Crystal & Symmetry & System & Method & Result \\
\hline
AlIr$_{3}$ & I4/mcm & at 15 GPa & LDA & DOS near E$_{F}$ (about ±0.2 eV) 0.756 states/eV per atom \\
CGe$_{3}$Si$_{2}$Sn$_{2}$ & Cmm2 & - & GGA-PBEsol & DOS near E$_{F}$ (about ±0.2 eV) 0.208 states/eV per atom \\
Au$_{2}$Ga$_{2}$Mg$_{2}$Zr & R$\bar{3}$m & - & GGA-PBEsol & DOS near E$_{F}$ (about ±0.2 eV) 0.408 states/eV per atom \\
B2 HfRu & Pm$\bar{3}$m & -1.5% uniaxial strain along [111] & BLYP & DOS near E$_{F}$ (about ±0.2 eV) 0.276 states/eV per atom; average Fermi velocity 6.099 10⁵ m/s; strain energy E$_{s}$ 2.366 meV atom⁻¹; uniaxial stress (tension positive) -2.800 GPa \\
Ti7Bi & I4/mmm & -1.5% biaxial strain in the (110) plane & r²SCAN & DOS near E$_{F}$ (about ±0.2 eV) 1.182 states/eV per atom; strain energy E$_{s}$ 7.618 meV atom⁻¹; average in-plane stress (tensile positive) -3.877 GPa \\
AgGa$_{2}$Mg$_{6}$ & P$\bar{6}$2m & - & GGA-PBEsol & DOS near E$_{F}$ (about ±0.2 eV) 0.375 states/eV per atom \\
W3Ir & Pm-3n & - & HSE & DOS near E$_{F}$ (about ±0.2 eV) 0.588 states/eV per atom \\
CuHfMn$_{2}$ & P4/mmm & - & PBEsol+SOC & DOS near E$_{F}$ (about ±0.2 eV) 1.051 states/eV per atom; largest local magnetic moment (spin contribution) 2.417 Bohr magnetons; max. abs. orbital moment on a single atom 0.041 Bohr magnetons \\
As$_{3}$Fe$_{5}$Sb & Imm2 & +2.25% shear strain between [001] and [100] & HSE & DOS near E$_{F}$ (about ±0.2 eV) 0.276 states/eV per atom; DOS spin polarization near E$_{F}$ 0.92 %; largest local magnetic moment (spin contribution) 2.896 Bohr magnetons \\
ScV$_{2}$ & P6/mmm & - & rSCAN & DOS near E$_{F}$ (about ±0.2 eV) 0.818 states/eV per atom; average Fermi velocity 3.177 10⁵ m/s \\
SrBaTiVO6 & F-43m & on the lattice of SrBaZrVO6 & r²SCAN & DOS near E$_{F}$ (about ±0.2 eV) 0.322 states/eV per atom; DOS spin polarization near E$_{F}$ 100 %; largest local magnetic moment (spin contribution) 0.988 Bohr magnetons \\
La3In4Ge2 & C2/m & +3% biaxial strain in the (001) plane & r²SCAN+SOC & DOS near E$_{F}$ (about ±0.2 eV) 0.388 states/eV per atom \\